First-principles data

r2SCAN predicts that the W atom at the [1-100]-axis symmetric tilt grain boundary on the (11-23) plane of hcp Ru (segregation site: most open Ru, boundary area per solute atom = 0.83 nm²) (remark: this method missed its lab check) has an impurity segregation energy with respect to the substitutional position in bulk Ru (negative = attractive) of -0.30 eV.